Computed values

RPBE on r2SCAN geometries run on W (Pm-3n, cubic), iron diffusing by the vacancy mechanism, W-site substitutional–vacancy pair, vacancy also on the W site finished: magnetic moment of Fe at the transition state = 1.76 Bohr magnetons
optB86b-vdW on r2SCAN geometries run on Ti (P63/mmc, hexagonal), iron diffusing by the vacancy mechanism, Ti-site substitutional–vacancy pair, vacancy also on the Ti site finished: magnetic moment of Fe at the transition state = 1.82 Bohr magnetons
r²SCAN run on AlCTa2 (P63/mmc, hexagonal), iron on the aluminum site (Fe_Al) finished: local magnetic moment on Fe = 2.88 Bohr magnetons, trace of the relaxation volume tensor = -0.1 Å^3, shortest Fe-Ta interatomic distance = 2.84 Å, shortest Fe-Al interatomic distance = 2.99 Å
r²SCAN run on Cu (Fm-3m, cubic), iron on the copper sublattice at the γ_us configuration for (110) slip by 1/2[1-10] finished: μ(Fe) at the nearest site to the fault plane = 2.94 Bohr magnetons, magnetic moment of Fe far from the fault = 2.96 Bohr magnetons